Simulation summary

## CrMnV2 in Fm-3m
MACE-MPA-0 (machine-learned potential) results
bulk modulus: 230 GPa

## LaSi2 in I4_1/amd, at the lattice parameters of CmSi2
DFT-PBEsol results
mean distance to the nearest neighbour: 2.548 Å
mean distance from the La site to its 12 nearest neighbours: 3.047 Å

## Ge4La3Rh4 in Immm
vdW-DF-cx results
density of states within about 0.4 eV of the Fermi level: 0.576 states/eV per atom

## CaCu2O3 in Pmmn, (001) plane strained biaxially by +1%
hybrid DFT (HSE06) results
volume: 12.5 Å³/atom

## C4H6N2Se2Ge in Pmmn
DD-r2SCANH results
computed band gap: 5.96 eV

## ordered InAs0.25Sb0.75 in I-42m
PET-OMAD-S (machine-learned potential) results
volume: 32.9 Å³/atom

## C18H10O4 in P-1
HISS results
remark: doubtful
hole mass (harmonic mean over directions): 0.835 m_e

## Sc4CoCu3 in P4/mmm
DFT (r2SCAN) results
density of states within about 0.2 eV of the Fermi level: 0.644 states/eV per atom
spin polarisation near the Fermi level: 7.81 %
shear modulus (Hill average): 47.82 GPa
Young's modulus (Hill average): 123.1 GPa
elastic constant C11: 156.4 GPa
elastic constant C12: 63.72 GPa

## Zn3Sb2 in C2/m, +2.4% biaxial strain in the (010) plane, other dimensions held
PET-MAD-S 1.6 (machine-learned potential) results
energy relative to the unstrained cell: 7.528 meV/atom
mean in-plane stress, positive in tension: 1.862 GPa

## S2V in P6_3/mmc
r2SCAN+D3(BJ) results
volume: 16.7 Å³/atom

## n-butane (C4H10), under 3 GPa
HISS results
computed band gap: 9.76 eV

## Ag3Cu3Ga2 in Pmmm, constrained to the Pd3Cu3Ga2 lattice
DFT (r2SCAN) results
density of states within about 0.2 eV of the Fermi level: 0.259 states/eV per atom

## CrSe in I-4m2
DFT (LDA) results
magnetic moment: 0.00 μB/atom

## Cu2Ni5Ti in I4/mmm, (001) plane strained biaxially by +0.8%
r2SCAN+rVV10 results
remark: doubtful: the average over energy may be far from the value at the Fermi level itself, and can even change the other way
density of states within about 0.2 eV of the Fermi level: 0.673 states/eV per atom

## Ni7Ta in Fm-3m, [110] axis strained by +3%, remaining dimensions unchanged
DFT-PBEsol results
computed band gap: 0.00 eV

## Al3AsIn3N3P2 in P1
DFT (r2SCAN) results
density of states within about 0.4 eV of the Fermi level: 0.032 states/eV per atom

## Cu2Ni5 in Immm
PET-OMat-S (machine-learned potential) results
formation energy: 0.03 eV/atom

## cubic AlN in F-43m, sheared by +3% between the [110] and [001] axes
DD-RSH-CAM results
computed band gap: 5.33 eV
lab value: unstrained AlN (zinc blende, F-43m): band gap = 5.34 eV (indirect)

## CuNbO3 in C2/m, [100] axis strained uniaxially by +3%
hybrid DFT (HSE06) results
longest distance from O to its first shell of neighbours: 2.059 Å
mean transverse strain: -0.669 %

## CoGaRuTa in F-43m, (111) plane strained biaxially by -1%
DFT (LDA) results
volume: 13.2 Å³/atom

## Co3IrZr2 in R-3m
LDA (VWN) results
density of states within about 0.2 eV of the Fermi level: 1.191 states/eV per atom

## AgNOZr in P4/mmm, under 5 GPa
DFT (r2SCAN) results
density of states within about 0.2 eV of the Fermi level: 0.221 states/eV per atom
mean Fermi velocity: 6.304 10⁵ m/s

## Mg6S5Se in R3m
hybrid DFT (HSE06) results
computed band gap: 3.86 eV

## Sc3Se2Si in C2/m, C2/m ordered phase
DFT (r2SCAN) results
density: 4.306 g/cm³
mean distance to the nearest neighbour: 2.691 Å
lattice constant a: 6.705 Å
lattice constant b: 11.60 Å
lattice constant c: 6.745 Å
β of the conventional cell: 109.3 °

## MnCoP in P-62m
DFT (r2SCAN) results
magnetic moment: 1.06 μB/atom
lab value: MnCoP (Pnma): saturation moment per atom = 1 μB (approximate)

## Al2CCo2Y2 in C2/m
DFT-PBEsol results
density of states within about 0.2 eV of the Fermi level: 0.523 states/eV per atom

## Co6Ge2Sc3U in P3m1, (0001) plane strained biaxially by +2%
SCAN+rVV10 results
density of states within about 0.4 eV of the Fermi level: 0.904 states/eV per atom

## Co5Pd in P-3m1
HISS results
magnetic moment: 1.66 μB/atom

## Al4BPSb4 in R3m
MACE-MPA-0 (machine-learned potential) results
lowest optical phonon at the zone centre (negative if imaginary): 38.90 cm⁻¹

## Al4GaSiY2 in Amm2, (001) plane strained biaxially by +1.5%
DFT (r2SCAN) results
longest distance from Al to its first shell of neighbours: 3.509 Å
strain normal to the (001) plane: -1.504 %

## Fe4NiPt in Cmmm, (001) plane strained biaxially by -1.6%
DFT-PBEsol results
lattice constant a: 3.495 Å
lattice constant b: 11.05 Å
lattice constant c: 3.659 Å
density: 11.21 g/cm³
mean distance to the nearest neighbour: 2.526 Å
shortest distance from Ni to its first shell of neighbours: 2.530 Å

## C5CrMo2W2 in Pm, Amm2 site ordering, fraction of unlike pairs = 25%
PBEsol+DMFT results
largest lasting moment of a d shell in the paramagnet: 0.054 μB
largest instantaneous moment of a d shell: 1.855 μB
mass enhancement of the quasiparticles: 1.073